We ran LAK on r2SCAN geometries on an O atom (neighbours Ga at 1.83 Å (which has 4 O), Zn at 1.93 Å (4 O), In at 2.14 Å (4 O); 2.96 Å from the defect) at an O vacancy holding one H (charge 0; as H on metal; the missing O was bonded to 2 In and 2 Zn; nearest metals Zn at 1.7 Å, Zn at 1.8 Å, Ga at 2.7 Å, In at 2.7 Å and Ga at 3.3 Å) in amorphous InGaZnO4 (cooled at 270 K/ps) (remark: not checked against measurements; a learned potential made the glass; it may ionize in a larger cell; this form is never the stable one in HSE06) and found that its isotropic hyperfine interaction constant of the ¹⁷O nucleus is -127 MHz, its principal ¹⁷O HFCC (smallest in magnitude) is -111 MHz, its oxygen-17 principal hyperfine parameter A of intermediate magnitude is -112 MHz and its largest-magnitude principal value of the ¹⁷O hyperfine tensor is -159 MHz.